When an O atom (neighbours Ga at 1.83 Å (which has 4 O), Zn at 1.89 Å (4 O), Zn at 2.05 Å (5 O)) in InGaZnO₄ (amorphous) (defect-free, melt-quenched sample 6, broadened by 1 eV, energy scale aligned to the experimental peak of ZnO) is calculated with LAK with a full core hole on r2SCAN geometries (remark: not checked against measurements; a learned potential made the glass), the O K-edge absorption intensity at the top of peak 1 of 2 (as a cross section) is 0.92 Mb and the X-ray absorption cross-section σ at the 2nd of 2 O K-edge peaks is 0.84 Mb.